Relaxed structures from a DFT study of one impact of a neutral 5 eV H atom on a rearranged form of amorphous Si3N4 with NH2 and NH; incident along the normal, aimed at a point 0.1 Å from the highest Si atom, on a line that passes 0.60 Å from H 0.7 Å above the top and 0.66 Å from N at the top

They can include metastable forms, forms that only their symmetry keeps from distorting, and reference structures, such as a clean host or a free molecule. Many lattices were held, and may come from another functional. Learned potentials proposed many of the starting structures, and made any amorphous part.

A slab after an impact (56 H, 92 N and 62 Si atoms), relaxed in r2SCAN with the first 54 atoms held:
210
Lattice="-10.1355 10.8538 0 -11.3213 -10.8538 0 0 0 24.2" pbc="T T F"
H -9.133 -6.306 2
H -8.54 4.547 2
H -11.556 -6.593 2.169
H -15.703 2.331 2.18
H -4.975 2.331 2.18
H -10.963 4.261 2.169
H -18.052 -3.519 2.398
H -7.324 -3.519 2.398
H -15.069 -2.802 2.417
H -4.34 -2.802 2.417
H -17.973 2.948 2.589
H -7.245 2.948 2.589
H -15.792 -0.397 2.727
H -5.063 -0.397 2.727
H -16.229 4.859 2.786
H -5.5 4.859 2.786
Si -10.314 -6.276 2.898
Si -9.721 4.578 2.898
H -9.366 -2.286 3.009
H -8.773 8.568 3.009
H -11.715 -9.051 3.179
H -11.122 1.802 3.179
N -7.587 -3.935 3.282
N -6.995 6.919 3.282
N -13.239 -4.598 3.483
H -19.083 -0.472 3.474
H -8.355 -0.472 3.474
Si -16.265 1.868 3.478
Si -5.536 1.868 3.478
N -17.746 2.662 3.536
N -7.018 2.662 3.536
N -12.646 6.255 3.483
H -10.863 -1.938 3.608
N -15.983 0.144 3.553
N -5.254 0.144 3.553
H -12.725 0.884 3.606
H -1.996 0.884 3.606
H -10.27 8.916 3.608
N -10.362 -4.662 3.706
Si -14.621 -3.364 3.714
Si -3.893 -3.364 3.714
N -9.769 6.191 3.706
N -13.318 0.096 3.828
N -2.59 0.096 3.828
Si -6.53 -5.104 3.882
Si -9.091 -3.468 3.867
Si -5.938 5.75 3.882
Si -8.498 7.385 3.867
N -11.715 -2.3 4.019
N -11.122 8.554 4.019
N -10.128 -7.307 4.276
N -9.535 3.546 4.276
N -18.792 -0.411 4.433
N -8.064 -0.411 4.433
Si -11.821 -3.998 4.27
Si -11.228 6.854 4.275
Si -11.446 -8.449 4.535
N -15.877 -4.252 4.544
N -5.148 -4.253 4.546
Si -10.853 2.404 4.536
Si -14.772 0.465 4.663
Si -4.043 0.465 4.663
N -12.938 -7.532 4.807
Si -8.44 -7.423 4.784
Si -13.326 -5.822 4.833
N -14.242 -2.108 4.795
N -3.512 -2.11 4.797
Si -12.76 -1.188 4.816
Si -2.03 -1.188 4.816
N -15.08 2.161 4.8
N -4.352 2.161 4.799
N -12.345 3.32 4.814
Si -7.848 3.431 4.785
Si -12.736 5.03 4.836
N -7.457 -5.992 5.089
N -6.861 4.86 5.087
N -10.844 -9.765 5.594
N -8.936 -3.025 5.555
Si -18.56 -1.604 5.631
Si -7.832 -1.605 5.632
Si -19.253 0.779 5.621
Si -8.526 0.779 5.622
N -10.254 1.087 5.595
N -8.341 7.83 5.553
N -12.25 -4.843 5.737
Si -13.871 3.01 5.708
Si -3.142 3.01 5.702
N -11.658 6.004 5.744
N -14.709 -6.126 5.889
N -14.119 4.728 5.891
N -17.029 -2.187 6.02
N -6.3 -2.185 6.022
N -18.433 2.252 6.009
N -7.712 2.255 6.014
Si -15.363 -1.843 6.078
Si -4.634 -1.841 6.08
Si -15.55 -4.635 6.232
Si -14.958 6.22 6.237
N -15.039 -0.142 6.295
N -4.308 -0.14 6.296
N -12.448 -0.455 6.415
N -1.711 -0.453 6.412
Si -7.348 -5.785 6.81
N -18.761 -0.341 6.819
N -8.033 -0.343 6.819
Si -6.754 5.07 6.806
Si -10.93 0.141 6.969
Si -0.196 0.142 6.972
Si -9.342 -3.836 7.105
N -14.899 -3.197 7.094
N -4.176 -3.193 7.102
N -13.34 2.114 7.123
N -2.605 2.115 7.114
Si -8.746 7.016 7.101
N -16.967 -4.585 7.246
N -6.242 -4.584 7.248
N -8.964 -5.551 7.316
Si -13.707 0.375 7.271
Si -2.973 0.379 7.266
N -8.372 5.302 7.301
Si -12.058 -5.153 7.399
Si -11.468 5.702 7.412
Si -17.338 -2.92 7.613
Si -6.609 -2.918 7.617
H -16.175 1.01 7.611
H -5.448 1.012 7.617
Si -17.868 2.436 7.644
Si -7.14 2.439 7.649
N -16.796 3.717 7.552
N -6.068 3.72 7.554
N -11.522 -6.785 7.727
N -10.385 -1.279 7.745
N -10.925 -3.917 7.787
N -10.928 4.076 7.775
N -10.328 6.939 7.782
N -9.781 9.58 7.751
Si -12.553 -8.171 8.141
N -8.266 -2.902 8.137
N -7.67 7.949 8.137
Si -11.968 2.681 8.164
N -11.517 -9.562 8.296
Si -17.872 -0.211 8.303
Si -7.146 -0.209 8.305
N -16.926 1.178 8.297
N -6.201 1.179 8.3
N -10.929 1.283 8.298
Si -9.902 -6.623 8.383
H -16.211 3.91 8.357
H -5.473 3.908 8.353
Si -9.298 4.251 8.402
N -13.418 -4.963 8.457
N -12.833 5.902 8.464
N -9.128 -8.161 8.627
Si -14.115 -3.429 8.61
Si -11.301 -2.458 8.588
N -8.53 2.705 8.642
Si -13.516 7.444 8.617
Si -10.7 8.397 8.583
N -16.923 -1.6 8.669
N -6.196 -1.597 8.673
N -12.896 -2.254 8.84
H -15.957 -1.313 8.791
H -5.232 -1.32 8.821
N -12.294 8.618 8.816
Si -19.887 -1.582 8.937
Si -9.165 -1.576 8.929
N -14.098 0.052 8.943
N -3.353 0.076 8.94
H -13.643 -5.791 9.021
H -12.998 5.096 9.081
Si -10.068 -9.482 9.324
H -14.706 0.783 9.316
H -3.952 0.813 9.317
Si -9.479 1.393 9.317
N -19.19 -0.076 9.413
N -8.475 -0.067 9.402
N -13.3 -7.67 9.621
N -12.739 3.159 9.637
Si -13.82 -1.338 9.942
Si -3.047 -1.308 9.938
N -10.116 -6.056 10.014
N -14.855 -2.759 10.036
N -4.099 -2.718 10.048
N -10.302 -2.254 10.008
H -13.482 2.541 9.951
N -9.416 4.871 10.017
N -9.705 8.588 10.006
H -10.595 -5.164 10.106
H -2.6 2.503 10.051
H -9.905 5.758 10.106
H -12.64 -7.346 10.327
H -15.822 -2.794 10.332
H -5.058 -2.758 10.369
H -12.067 3.257 10.4
H -8.522 4.948 10.497
H -9.263 -6.028 10.57
H -10.09 -2.986 10.675
H -9.504 7.868 10.689
N -10.545 -9.15 10.939
N -9.997 1.838 10.891
H -10.59 -8.163 11.186
H -9.534 2.64 11.31
N -13.457 -0.773 11.49
N -2.59 -0.728 11.458
H -1.894 0.012 11.498
H -12.846 0.024 11.615
H -10.093 1.086 11.565
H -20.139 1.2 11.635
H -2.469 -1.383 12.222
H -13.417 -1.417 12.269
